Ge3Si (space group P-4m2, No. 115), uniaxially strained by -1.5% along [001]
functional: r²SCAN
calculated band-gap energy: 0.5 eV

Zr3Si3N8 (space group R-3m, No. 166)
functional: HSE06
calculated band-gap energy: 2.1 eV

ScZr2AgCu2Al3 (space group Amm2)
functional: HSE06
calculated band-gap energy: 0.0 eV

SnAgCsCl6 (space group P312, No. 149), under +6.75% shear between [11-20] and [1-100]
functional: SOGGA11
calculated band-gap energy: 1.9 eV